ordered Cd0.6Zn0.4Te0.2Se0.8 [Imm2, no. 44], interstitial silver / r2SCAN+rVV10 / ΔV_rel(Ag_i): 17.5 Å3